With r2SCAN+rVV10, we obtain for the reaction 1/2 F2(g) → F(surface) on F adsorbed on clean Al(111), coverage 14.5 nm⁻² (0.83 nm² cell) (remark: this method missed its lab check; a rebuilt layer, which a real surface needn't reach) a mean reaction energy between zero coverage and this coverage of -4.74 eV and a mean differential reaction energy over the coverage step from 10.9 per nm² to this coverage of -4.98 eV.
Calculations on the reaction 1/2 H2(g) → H(surface) on clean TiN(100) surface after uptake of 2.8 H atoms/nm² (0.71 nm² cell) with r2SCAN+rVV10 (remark: not checked against measurements) yield a mean reaction energy between zero coverage and this coverage of 0.16 eV and a mean differential reaction energy over the coverage step from 1.4 per nm² to this coverage of 0.21 eV.
With r2SCAN+rVV10, we obtain for the reaction H(surface) + 1/2 Cl2(g) → Cl(surface) + 1/2 H2(g) on Si0.5Ge0.5(100)(2×1) with one H per dimer atom, after H-to-Cl exchange of 0.8 H/nm² (1.23 nm² cell) (remark: this method missed its lab check on metals; one random arrangement of the alloy) a mean reaction energy between zero coverage and this coverage of -1.83 eV.
With RPBE//r2SCAN+rVV10, we obtain for the reaction HBr(g) → HBr(surface, split or whole) on initially bare AlN(10-10) surface at HBr coverage of 4.3 nm⁻² (0.93 nm² cell) (remark: not checked against measurements) a mean reaction energy between zero coverage and this coverage of -2.87 eV and a mean differential reaction energy over the coverage step from 3.2 per nm² to this coverage of -2.81 eV.